formula	symmetry	system	method	workfunction [eV]	experiment
YRhSi2	Cmcm	(021) surface plane	r²SCAN+rVV10	3.38	-
Hf3ON	Fddd	(100) surface plane	DFT (PBEsol)	3.10	-
C11b WSi2	-	(001) surface plane	r2SCAN meta-GGA	4.60	WSi2 (I4/mmm): work function = 4.62 eV
ThCr2Si2-type PrIr2Si2	-	(001) surface plane	r2SCAN meta-GGA	2.47	-
Ta3GaC	Cmcm	(130) surface plane	r2SCAN meta-GGA	4.53	-
VW4Mo4	Fmmm	(001) surface plane	r2SCAN meta-GGA	4.63	-
YZrRu	Pnma	(201) surface plane	DFT (PBEsol)	3.12	-
ZrTi2	P6/mmm	(20-21) surface plane	r2SCAN meta-GGA	3.20	-
KNi2In9	P6/mmm	(10-11) surface plane, nonmagnetic calculation	r2SCAN meta-GGA	3.57	-
CaHf3S6	C2/m	(10-1) surface plane	DFT (PBEsol)	4.06	-
NaCl-type GaAs	-	(311) surface plane	r2SCAN meta-GGA	4.86	GaAs (zincblende, F-43m): work function = 4.71 eV
TaAs2	C2/m	(10-1) surface plane	r²SCAN+rVV10	5.07	-
Ag3Sn2Ge3P6	I-43m	(110) surface plane	r²SCAN+rVV10	4.99	-
CrRh3	P63/mmc	(10-10) surface plane	r2SCAN meta-GGA	4.88	-
Sc5GeSe5	C2/m	(010) surface plane	r2SCAN meta-GGA	3.82	-
Li3Nb2N4	R-3m	(0001) surface plane	r2SCAN meta-GGA	2.62	-